TiHf2SiO8 [P2/m] / SCAN0 / theoretical band gap 4.81 eV
Rh2CrCa [P4/mmm] / PBEsol+DMFT / largest lasting moment of a d shell in the paramagnet 2.801 μB / largest instantaneous moment of a d shell 3.236 μB